Simulation summary

Calculations on AlH(CH3)2 adsorbed on Al/Ir-terminated IrAl(110) precovered with 7.8 CH3 per nm² (1.02 nm² cell) with rev-vdW-DF2 (remark: an adsorbed state may be short-lived) yield an Al–C bond distance in the adsorbate of 1.97 Å and an Al–H bond distance in the adsorbate of 1.61 Å.